DFT results

A complex of a vacant O site and a Zn antisite on the Ga site (Va_O–Zn_Ga) in InGaZnO4 (P2/m) (Ga and Zn ordered in rows, charge 0, spin 1/2, on the O site with 2 Ga and 2 Zn at a mean 1.99 Å, about Cs symmetry, nucleus: Zn with 4 O at 1.97 to 2.12 Å, part of the defect, 3.35 Å from the atom with the most spin) was studied in hybrid DFT (HSE06) (remark: this charge is never the stable one; the isotropic part lacks core polarization), where its isotropic ⁶⁷Zn hyperfine coupling a equals 58.6 MHz and its axial ⁶⁷Zn hyperfine coupling b (A∥ = a + 2b) equals 3.70 MHz.

Within PBEsol on HSE06 geometries, a complex of N on the O site and Ag on the Zn site (N_O–Ag_Zn) in ZnO (charge +3, spin 1/2, about Cs symmetry, nucleus: Zn with 4 O at 1.91 to 2.00 Å, 4.39 Å from the atom with the most spin, mean of 2 alike) (remark: the isotropic part lacks core polarization) is found to have an isotropic ⁶⁷Zn hyperfine coupling a of 0.45 MHz and an axial ⁶⁷Zn hyperfine coupling b (A∥ = a + 2b) of 0.07 MHz.